Compound; Space group; Case; Theory; Remark; Result
Nb5SeO; Cmmm, orthorhombic; -; r2SCAN+rVV10; doubtful: it includes the strain energy of another functional's geometry; energy of formation -0.76 eV/atom
IrMnCaGe2 (100); I-4m2, tetragonal; 8.0 Å thick film; LDA; -; work function 3.72 eV
ordered Sr0.2Ca0.8S; C2/m, monoclinic; -; r2SCAN; -; energy of formation -2.47 eV/atom
Fe5Ir4; I4/mmm; (100) surface, 7.8 Å film; optPBE-vdW; -; theoretical band gap 0.00 eV